DFT results

compound, symmetry, system, method, result
Mo3Ti, P2/m, same cell size and shape as WMo3, DFT-PBEsol, mean distance to the nearest neighbour 2.696 Å; mean distance from the Ti site to its 8 nearest neighbours 2.718 Å
CaMg2Sb2, P-3m1, "+1% biaxial strain in the (0001) plane, other dimensions held", DFT-PBEsol, mean distance to the nearest neighbour 2.942 Å; shortest distance from Mg to its first shell of neighbours 2.865 Å; longest distance from Mg to its first shell of neighbours 2.917 Å
NaSnAs, P63mc, on the lattice of NaSnP, DFT-PBEsol, mean distance to the nearest neighbour 2.755 Å; mean distance from the As site to its 3 nearest neighbours 2.644 Å
B2 ScCu, Pm-3m, on the lattice of ScPt, DFT-PBEsol, mean distance to the nearest neighbour 2.824 Å; mean distance from the Cu site to its 8 nearest neighbours 2.824 Å
B1 SrS, -, "under biaxial strain of +3.6% in the (001) plane, other dimensions fixed", DFT-PBEsol, mean distance to the nearest neighbour 2.984 Å; shortest distance from S to its first shell of neighbours 2.984 Å; longest distance from S to its first shell of neighbours 3.092 Å
L12 Ga3Sc, Pm-3m, same cell size and shape as ScAl3, DFT-PBEsol, mean distance to the nearest neighbour 2.879 Å; mean distance from the Ga site to its 12 nearest neighbours 2.879 Å
beta-BeO, -, [100]–[001] shear strain: +0.75%, DFT-PBEsol, mean distance to the nearest neighbour 1.617 Å; shortest distance from Be to its first shell of neighbours 1.617 Å; longest distance from Be to its first shell of neighbours 1.671 Å
HgCdSe2, R3m, on the lattice of HgZnSe2, DFT-PBEsol, mean distance to the nearest neighbour 2.546 Å; mean distance from the Cd site to its 4 nearest neighbours 2.542 Å
AuCs, Pm-3m, "under biaxial strain of +2.4% in the (110) plane, other dimensions fixed", DFT-PBEsol, mean distance to the nearest neighbour 3.624 Å; shortest distance from Au to its first shell of neighbours 3.624 Å; longest distance from Au to its first shell of neighbours 3.681 Å
CdSc, Pm-3m, same cell size and shape as AgCd, DFT-PBEsol, mean distance to the nearest neighbour 2.867 Å; mean distance from the Sc site to its 8 nearest neighbours 2.867 Å
Hg2MgTe3, I-4m2, same cell size and shape as MgCd2Te3, DFT-PBEsol, mean distance to the nearest neighbour 2.796 Å; mean distance from the Hg site to its 4 nearest neighbours 2.816 Å
RuWMo2, Fm-3m, on the lattice of TaWMo2, DFT-PBEsol, mean distance to the nearest neighbour 2.743 Å; mean distance from the Ru site to its 8 nearest neighbours 2.743 Å